{"compound": "tetragonal ZrCu4S4", "space_group": "I-42m", "method": "PBE0-1/3", "calculated direct band gap [eV]": 4.281, "median optical excitation energy [eV]": 7.088}
{"compound": "hexagonal Tl3ScC3", "space_group": "P63/mmc", "method": "DFT-HSE06", "electronic DOS in a window of about ±0.4 eV centered on the Fermi energy [states/eV per atom]": 0.052}
{"compound": "monoclinic InRbI4O12", "space_group": "C2", "method": "SOGGA", "remark": "doubtful", "reciprocal of the direction-averaged inverse hole effective mass [mₑ]": 3.655}
{"compound": "monoclinic HgLi2GeS3Se", "space_group": "Cm", "method": "DFT-r2SCAN", "effective mass of electrons [mₑ]": 0.21}
{"compound": "orthorhombic BiGa2SbO8", "space_group": "Immm", "method": "DFT-r2SCAN", "mass per unit volume [g/cm³]": 7.334, "mean NN distance [Å]": 1.996, "lattice parameter a [Å]": 6.297, "unit-cell parameter b [Å]": 6.472, "c lattice constant [Å]": 6.646, "⟨d⟩ from the Ga site to its 6 NNs [Å]": 1.995}
{"compound": "orthorhombic lanthanum tantalate", "system": "-1.5% uniaxial deformation along [100]", "method": "DFT-HSE06", "calculated bandgap energy [eV]": 5.1}
{"compound": "monoclinic RuCa2SbO6", "space_group": "C2/m", "system": "keeping the Ca2RuBiO6 lattice", "method": "DFT-HSE06", "calculated bandgap energy [eV]": 1.5}
{"compound": "cubic uranium trisilicide", "space_group": "Pm-3m", "system": "+1.5% equibiaxial strain in (001)", "method": "PET-OMat-S (machine-learned potential)", "remark": "without LO-TO splitting", "top zone-centre optical mode [cm-1]": 330}